{"formula": "As₄₆Se₃₃Si₂₁ glass", "xc": "r²SCAN with HSE06's shift", "remark": "a learned potential made the glass; this method failed a lab check: Tauc gap, between like materials", "calculated Tauc band gap [eV]": 1.61}
{"formula": "amorphous Ge47Si15Te29S9", "xc": "r²SCAN+rVV10", "remark": "a learned potential made the glass", "density ρ [g cm⁻³]": 4.776, "Young's modulus E [GPa]": 43.4, "mean coordination": 3.23, "bond length averaged over all bonds [Å]": 2.511, "formation energy per atom [eV atom⁻¹]": 0.0300}
{"formula": "Ta₂O₅-SiO₂ glass (molar ratio 53.8:46.2)", "xc": "r²SCAN", "remark": "a learned potential made the glass", "total dielectric constant (electronic + ionic)": 13.2}
{"formula": "Te₃₈Ge₂₆S₁₈Se₁₈ glass", "xc": "r²SCAN", "remark": "a learned potential made the glass", "total dielectric constant (electronic + ionic)": 13.1}
{"formula": "Te₆₆As₂₉Ge₅ glass", "xc": "r²SCAN with HSE06's shift", "remark": "a learned potential made the glass", "refractive index at 1550 nm": 4.445}
{"formula": "Se₄₂Ge₃₄Te₂₄ glass", "xc": "r²SCAN with HSE06's shift", "remark": "a learned potential made the glass", "refractive index at 1550 nm": 3.059}
{"formula": "Ta₂O₅-TiO₂ glass (molar ratio 66.7:33.3)", "xc": "r²SCAN with HSE06's shift", "remark": "a learned potential made the glass", "calculated Tauc band gap [eV]": 4.50, "refractive index at 633 nm": 2.121}
{"formula": "SiO₂-Na₂O-BaO glass (molar ratio 68.2:17.6:14.1)", "xc": "r²SCAN+rVV10", "remark": "a learned potential made the glass", "density ρ [g cm⁻³]": 2.893, "Young's modulus E [GPa]": 50.0, "average coordination number of the cations": 4.69, "bond length averaged over all bonds [Å]": 2.087, "formation energy per atom [eV atom⁻¹]": -2.87}